Computed values

Calculations on an Al monovacancy (V$_{\mathrm{Al}}$) in corundum (aluminum oxide) (charge -1, spin 1, about C1 symmetry, nucleus: Al with 6 O at 1.76 to 2.08 Å, 1.94 Å from the atom with the most spin, mean of 2 alike) with r2SCAN on HSE06 geometries yield a quadrupole coupling constant C$_{Q}$(²⁷Al) of -5.28 MHz and a spin-up minus spin-down electron count in the atom's Voronoi cell of -0.006 electrons.